Simulation summary

compound & symmetry & case & method & remark & calculated band gap E_g [eV] \\
\hline
orthorhombic LiGaAsCl & No. 24 & under 3 GPa & HSE06@PBE & doubtful: the step to a band edge, which was taken from another method's bands, may not hold here & 1.77 \\
orthorhombic Sr2Pt5Mg5 & No. 38 & - & DFT-PBE & - & 0.00 \\